DFT results

HSE06 gives V2PtNi3 in P4/mmm (on the lattice of V2FeNi3) a near-Fermi-level density of states (DOS, window half-width ≈ 0.2 eV) of 0.672 states/eV per atom.
r2SCAN gives ScTa5 in C2/m, No. 12 a near-Fermi-level density of states (DOS, window half-width ≈ 0.2 eV) of 1.269 states/eV per atom, a VRH shear modulus G of 57.44 GPa, a VRH-averaged elastic modulus E of 153.4 GPa, a polycrystalline Poisson's ratio ν (Hill average) of 0.335, an isotropic aggregate VP of 4.077 km s⁻¹ and a transverse wave speed cT in a polycrystalline solid of 2.030 km s⁻¹.
r2SCAN predicts that C40 titanium disilicide in P6222, No. 180 (+1.5% [1-100] uniaxial strain) has a near-Fermi-level density of states (DOS, window half-width ≈ 0.2 eV) of 0.374 states/eV per atom, an elastic strain energy of 3.096 meV per atom and a tension-positive uniaxial stress of 4.591 GPa.
r2SCAN gives Mo2RhPt in Cmmm, No. 65 (under +6.75% shear between [100] and [010]) a near-Fermi-level density of states (DOS, window half-width ≈ 0.2 eV) of 0.684 states/eV per atom, a mean carrier speed at the Fermi energy of 4.893 10⁵ m/s, an elastic strain energy of 40.64 meV per atom and a shearing stress (τ) of 12.97 GPa.
TM predicts that MgSc2Fe in P4/mmm (-1% biaxial strain in the (001) plane) has a near-Fermi-level density of states (DOS, window half-width ≈ 0.2 eV) of 0.380 states/eV per atom, an elastic strain energy of 1.757 meV per atom and an avg. in-plane stress (+ = tension) of -1.425 GPa.
r2SCAN predicts that Fe3B2 in P4/mbm, No. 127 (under 6 GPa) has a near-Fermi-level density of states (DOS, window half-width ≈ 0.2 eV) of 0.427 states/eV per atom, a spin polarisation near the Fermi level of -23.46 % and a largest atomic spin magnetic moment of 2.508 μ_B.
PBEsol predicts that Fe5Ga2Si in I4/mmm (+1.5% biaxial strain in the (001) plane, other dimensions held) has a near-Fermi-level density of states (DOS, window half-width ≈ 0.2 eV) of 0.772 states/eV per atom, a spin polarisation near the Fermi level of 49.14 %, a largest atomic spin magnetic moment of 2.172 μ_B, a MAE (positive for easy axis) of 0.040 meV per atom, a uniaxial magnetocrystalline anisotropy constant Ku (positive for easy axis) of 0.576 MJ/m³ and an orbital magnetic moment of the most magnetic element of 0.001 μ_B.
rev-vdW-DF2 predicts that TiPtSe2Te2 in P3m1, No. 156 has a near-Fermi-level density of states (DOS, window half-width ≈ 0.2 eV) of 0.440 states/eV per atom.
r2SCAN gives Sr2Ir in Fm-3m a near-Fermi-level density of states (DOS, window half-width ≈ 0.2 eV) of 0.887 states/eV per atom and a mean carrier speed at the Fermi energy of 3.568 10⁵ m/s.
r2SCAN gives NbCoSi in Imma, No. 74 a near-Fermi-level density of states (DOS, window half-width ≈ 0.2 eV) of 0.674 states/eV per atom.
LDA predicts that cobalt digermanide in C2/m, No. 12 ((001) in-plane biaxial strain of +3%, no out-of-plane cell relaxation) has a near-Fermi-level density of states (DOS, window half-width ≈ 0.2 eV) of 0.582 states/eV per atom.
r²SCAN+SOC predicts that Ca2IrNi3P4 in P-4m2, No. 115 (under 8 GPa) has a near-Fermi-level density of states (DOS, window half-width ≈ 0.2 eV) of 0.478 states/eV per atom.